Task: estimate the r2SCAN+rVV10 result for Ba₃Te₂ [R3̄m].
Answer: unscreened intraband plasma energy 0.71 eV, lowest unscreened intraband plasma energy over electric-field directions 0.58 eV, lowest plasmon energy 9.82 eV, fraction of incident sunlight absorbed by an opaque specimen 82 %, visible light transmission (VLT) through a 10 nm film 85 % and hyperbolic bandwidth 0.00 eV

Task: estimate the r²SCAN result for Li₂Ti₂RhIrGa₂ [P4̄m2].
Answer: unscreened intraband plasma energy 3.29 eV, lowest plasmon energy 15.68 eV, fraction of incident sunlight absorbed by an opaque specimen 52 %, visible light transmission (VLT) through a 10 nm film 15 %, hyperbolic bandwidth 0.00 eV and ⟨ε_2^inter⟩ (800–2500 nm) 7.4

Q: What does r²SCAN give for La₂Au₂Al₃ [C2/m]?
A: The unscreened intraband plasma energy is 3.59 eV, the lowest unscreened intraband plasma energy over electric-field directions is 3.29 eV, the lowest plasmon energy is 13.31 eV, the negative of the ratio of the real to the imaginary part of the permittivity at 633 nm is 0.30, the fraction of incident sunlight absorbed by an opaque specimen is 38 % and the visible light transmission (VLT) through a 10 nm film is 26 %.

Task: estimate the r²SCAN result for Sc₂Pd₂Zn [Immm].
Answer: unscreened intraband plasma energy 4.28 eV, lowest unscreened intraband plasma energy over electric-field directions 2.73 eV, lowest plasmon energy 11.45 eV, negative of the ratio of the real to the imaginary part of the permittivity at 633 nm 0.33, fraction of incident sunlight absorbed by an opaque specimen 41 % and visible light transmission (VLT) through a 10 nm film 39 %

Task: estimate the r²SCAN result for Ir2In2Ga [Immm].
Answer: unscreened intraband plasma energy 4.87 eV, lowest unscreened intraband plasma energy over electric-field directions 4.11 eV, lowest plasmon energy 14.67 eV, negative of the ratio of the real to the imaginary part of the permittivity at 633 nm 0.42, fraction of incident sunlight absorbed by an opaque specimen 42 % and visible light transmission (VLT) through a 10 nm film 47 %

Q: What does r²SCAN give for YScRuPt [F4̄3m]?
A: The unscreened intraband plasma energy is 4.44 eV, the lowest plasmon energy is 12.39 eV, the negative of the ratio of the real to the imaginary part of the permittivity at 633 nm is 0.55, the fraction of incident sunlight absorbed by an opaque specimen is 39 %, the visible light transmission (VLT) through a 10 nm film is 42 % and the ⟨ε_2^inter⟩ (800–2500 nm) is 47.

Q: What does r²SCAN give for YRu2IrC [P4/mmm]?
A: The unscreened intraband plasma energy is 4.47 eV, the lowest unscreened intraband plasma energy over electric-field directions is 3.97 eV, the lowest plasmon energy is 13.53 eV, the fraction of incident sunlight absorbed by an opaque specimen is 49 %, the visible light transmission (VLT) through a 10 nm film is 18 % and the hyperbolic bandwidth is 0.00 eV.

Q: What does r²SCAN give for SrIr₂GaGe [P4/nmm]?
A: The unscreened intraband plasma energy is 4.04 eV, the lowest unscreened intraband plasma energy over electric-field directions is 3.59 eV, the lowest plasmon energy is 14.22 eV, the negative of the ratio of the real to the imaginary part of the permittivity at 633 nm is 0.03, the fraction of incident sunlight absorbed by an opaque specimen is 43 % and the visible light transmission (VLT) through a 10 nm film is 26 %.

Task: estimate the r²SCAN result for Ba2Pd3 [Cmce].
Answer: unscreened intraband plasma energy 2.16 eV, lowest unscreened intraband plasma energy over electric-field directions 1.70 eV, lowest plasmon energy 8.15 eV, fraction of incident sunlight absorbed by an opaque specimen 55 %, visible light transmission (VLT) through a 10 nm film 31 % and hyperbolic bandwidth 0.00 eV

Task: estimate the r²SCAN result for L21 MgNi₂Sb.
Answer: unscreened intraband plasma energy 5.72 eV, lowest plasmon energy 1.29 eV, transparency bandwidth above the plasmon resonance 0.00 eV, fraction of incident sunlight absorbed by an opaque specimen 44 %, visible light transmission (VLT) through a 10 nm film 18 % and ⟨ε_2^inter⟩ (800–2500 nm) 2.9

Q: What does r²SCAN give for Mg4PdSn2 [Cmmm]?
A: The unscreened intraband plasma energy is 5.48 eV, the lowest unscreened intraband plasma energy over electric-field directions is 4.87 eV, the lowest plasmon energy is 12.87 eV, the negative of the ratio of the real to the imaginary part of the permittivity at 633 nm is 0.17, the fraction of incident sunlight absorbed by an opaque specimen is 35 % and the visible light transmission (VLT) through a 10 nm film is 24 %.

Q: What does r²SCAN give for Sc₅RhIr₄ [P4/mmm]?
A: The unscreened intraband plasma energy is 3.46 eV, the lowest unscreened intraband plasma energy over electric-field directions is 3.33 eV, the lowest plasmon energy is 11.69 eV, the negative of the ratio of the real to the imaginary part of the permittivity at 633 nm is 0.78, the fraction of incident sunlight absorbed by an opaque specimen is 38 % and the visible light transmission (VLT) through a 10 nm film is 42 %.

Q: What does r²SCAN give for YbZr₂H₇ [I4mm]?
A: The unscreened intraband plasma energy is 2.67 eV, the lowest unscreened intraband plasma energy over electric-field directions is 0.54 eV, the lowest plasmon energy is 18.18 eV, the fraction of incident sunlight absorbed by an opaque specimen is 52 %, the visible light transmission (VLT) through a 10 nm film is 41 % and the hyperbolic bandwidth is 0.00 eV.

Q: What does r²SCAN give for Pd₈TeSe₂ [C2/m]?
A: The unscreened intraband plasma energy is 3.37 eV, the lowest unscreened intraband plasma energy over electric-field directions is 3.06 eV, the lowest plasmon energy is 14.16 eV, the negative of the ratio of the real to the imaginary part of the permittivity at 633 nm is 0.19, the fraction of incident sunlight absorbed by an opaque specimen is 41 % and the visible light transmission (VLT) through a 10 nm film is 29 %.

Q: What does r²SCAN give for TiNiRhGe [I-4m2]?
A: The unscreened intraband plasma energy is 1.81 eV, the lowest unscreened intraband plasma energy over electric-field directions is 1.39 eV, the lowest plasmon energy is 17.66 eV, the fraction of incident sunlight absorbed by an opaque specimen is 45 %, the visible light transmission (VLT) through a 10 nm film is 17 % and the hyperbolic bandwidth is 0.00 eV.

Q: What does r²SCAN give for Y2Pd4P3 [I-4m2]?
A: The unscreened intraband plasma energy is 2.90 eV, the lowest unscreened intraband plasma energy over electric-field directions is 0.88 eV, the lowest plasmon energy is 16.38 eV, the fraction of incident sunlight absorbed by an opaque specimen is 49 %, the visible light transmission (VLT) through a 10 nm film is 29 % and the hyperbolic bandwidth is 0.17 eV.

Task: estimate the r²SCAN result for Sc₆Ge₂AsS₃ [C2/m].
Answer: unscreened intraband plasma energy 3.44 eV, lowest unscreened intraband plasma energy over electric-field directions 3.33 eV, lowest plasmon energy 17.91 eV, fraction of incident sunlight absorbed by an opaque specimen 58 %, visible light transmission (VLT) through a 10 nm film 35 % and hyperbolic bandwidth 0.00 eV

Task: estimate the r²SCAN result for ZrVMo₁₄ [Cmmm].
Answer: unscreened intraband plasma energy 7.05 eV, lowest unscreened intraband plasma energy over electric-field directions 6.62 eV, lowest plasmon energy 11.14 eV, negative of the ratio of the real to the imaginary part of the permittivity at 633 nm 0.06, fraction of incident sunlight absorbed by an opaque specimen 33 % and visible light transmission (VLT) through a 10 nm film 14 %

Q: What does r²SCAN give for Ti2PdPt3 [Cmmm]?
A: The unscreened intraband plasma energy is 3.55 eV, the lowest unscreened intraband plasma energy over electric-field directions is 3.02 eV, the lowest plasmon energy is 11.34 eV, the fraction of incident sunlight absorbed by an opaque specimen is 41 %, the visible light transmission (VLT) through a 10 nm film is 15 % and the hyperbolic bandwidth is 0.00 eV.

Task: estimate the r²SCAN result for SrPd₆As₄ [P6̄m2].
Answer: unscreened intraband plasma energy 3.63 eV, lowest unscreened intraband plasma energy over electric-field directions 3.29 eV, lowest plasmon energy 15.68 eV, negative of the ratio of the real to the imaginary part of the permittivity at 633 nm 0.40, fraction of incident sunlight absorbed by an opaque specimen 41 % and visible light transmission (VLT) through a 10 nm film 39 %

Q: What does r²SCAN give for AcMg6In2 [P4/mmm]?
A: The unscreened intraband plasma energy is 4.81 eV, the lowest unscreened intraband plasma energy over electric-field directions is 4.66 eV, the lowest plasmon energy is 11.27 eV, the negative of the ratio of the real to the imaginary part of the permittivity at 633 nm is 0.77, the fraction of incident sunlight absorbed by an opaque specimen is 27 % and the visible light transmission (VLT) through a 10 nm film is 18 %.

Task: estimate the r²SCAN result for Sc₂Ni₃Ru [P6₃/mmc].
Answer: unscreened intraband plasma energy 3.19 eV, lowest unscreened intraband plasma energy over electric-field directions 2.84 eV, lowest plasmon energy 9.75 eV, negative of the ratio of the real to the imaginary part of the permittivity at 633 nm 0.07, fraction of incident sunlight absorbed by an opaque specimen 38 % and visible light transmission (VLT) through a 10 nm film 18 %

Q: What does r²SCAN give for PtIn [P6₃/mmc]?
A: The unscreened intraband plasma energy is 6.76 eV, the lowest unscreened intraband plasma energy over electric-field directions is 5.28 eV, the lowest plasmon energy is 11.63 eV, the negative of the ratio of the real to the imaginary part of the permittivity at 633 nm is 0.31, the fraction of incident sunlight absorbed by an opaque specimen is 37 % and the visible light transmission (VLT) through a 10 nm film is 31 %.

Task: estimate the r²SCAN result for TiFeSb [F4̄3m].
Answer: unscreened intraband plasma energy 3.17 eV, lowest plasmon energy 0.86 eV, transparency bandwidth above the plasmon resonance 0.00 eV, fraction of incident sunlight absorbed by an opaque specimen 57 %, visible light transmission (VLT) through a 10 nm film 32 % and ⟨ε_2^inter⟩ (800–2500 nm) 7.4